DFT results

Formula  Space group  Case  Method  Electron effective mass m* [mₑ]
La₃YO₆  R3̄  (0001) biaxial strain, ε = -1%  PBE  0.60